DFT results

Crystal & Space group & Method & Lowest zone-center optical phonon frequency (negative if imaginary) [cm-1] \\
\hline
In4AsSb3 & P3m1 & PET-OMat-S (machine-learned potential) & 25.20 \\